First-principles data

Crystal; Symmetry; Functional; Net magnetic moment [μB per atom]
SnI₂Cl₂; #15; r2SCAN+rVV10; 0.0
CuSbS; #62; HSE; 0.0